r2SCAN predicts that the Pd-Pt-Zn compound PdPt$_2$Zn in P4/mmm, #123 has a DOS(E$_F$) of 0.97 per eV per atom.
r2SCAN gives Y$_4$InSnC$_2$ (yttrium indium tin carbide) in P-6m2, #187 a DOS(E$_F$) of 0.30 per eV per atom.
r2SCAN+rVV10 predicts that Hf$_2$Te$_3$Se in P-3m1, #164 has a DOS(E$_F$) of 0.072 per eV per atom.
r2SCAN predicts that the La-Cu-Au compound La$_2$Cu$_3$Au$_2$ in C2/m, #12 has a DOS(E$_F$) of 0.51 per eV per atom.
r2SCAN predicts that the V-W-Al compound V$_6$W$_2$Al in C2/m, #12 has a DOS(E$_F$) of 1.00 per eV per atom.
r2SCAN predicts that ZrNiSi$_2$ (zirconium nickel silicide) in Cmcm, #63 has a DOS(E$_F$) of 0.19 per eV per atom.
r2SCAN predicts that Ti$_6$ON in P-31c, #163 has a DOS(E$_F$) of 0.48 per eV per atom.
r2SCAN predicts that Y8PtSe3S4 in R-3m has a DOS(E$_F$) of 0.37 per eV per atom.
r2SCAN gives the Mg-Ga-Al compound Mg$_2$Ga$_2$Al$_3$ in Cmmm, #65 a DOS(E$_F$) of 0.34 per eV per atom.
r2SCAN predicts that Y$_2$Mn$_3$Si$_5$ (yttrium manganese silicide) in P4/mnc, #128 has a DOS(E$_F$) of 0.41 per eV per atom.
r2SCAN+rVV10 predicts that Gd$_2$CoSiI$_2$ in P3m1, #156 has a DOS(E$_F$) of 0.29 per eV per atom.
r2SCAN predicts that the Zn-Ga-Al compound ZnGa$_8$Al$_5$ in I-4, #82 has a DOS(E$_F$) of 0.35 per eV per atom.
r2SCAN gives the Sr-Pt-Ga compound SrPt$_3$Ga$_4$ in P4/mmm, #123 a DOS(E$_F$) of 0.41 per eV per atom.
r2SCAN gives Ni$_2$SbAs$_3$ in Pm, #6 a DOS(E$_F$) of 0.38 per eV per atom.
r2SCAN predicts that the Ce-Pb-Sn compound Ce$_3$Pb$_2$Sn$_5$ in Cmmm, #65 has a DOS(E$_F$) of 0.59 per eV per atom.
r2SCAN+rVV10 predicts that the Ba-Cu-Bi compound BaCuBi$_3$ in Pmn2$_1$, #31 has a DOS(E$_F$) of 0.49 per eV per atom.
r2SCAN predicts that the Tm-Co-Ga compound Tm$_6$Co$_2$Ga in Immm, #71 has a DOS(E$_F$) of 0.63 per eV per atom.
r2SCAN gives Ca$_3$Ni$_2$Zn$_2$Sb$_4$ (calcium nickel zinc antimonide) in P-3m1, #164 a DOS(E$_F$) of 0.42 per eV per atom.
r2SCAN predicts that the La-Sc-Au compound La$_5$Sc$_4$Au$_4$ in I4/m, #87 has a DOS(E$_F$) of 0.86 per eV per atom.
r2SCAN gives Co5Ga2As in Pbam a DOS(E$_F$) of 0.43 per eV per atom.
r2SCAN gives the Ni-Au-Ga compound Ni$_2$AuGa in P4/mmm, #123 a DOS(E$_F$) of 0.33 per eV per atom.
r2SCAN+rVV10 gives the Ba-Zn compound Ba$_2$Zn in I4/mmm, #139 a DOS(E$_F$) of 1.07 per eV per atom.
r2SCAN gives ScTiNiCu in F-43m a DOS(E$_F$) of 0.91 per eV per atom.
r2SCAN predicts that CaNiAuSi$_2$ (calcium nickel gold silicide) in I-4m2, #119 has a DOS(E$_F$) of 0.50 per eV per atom.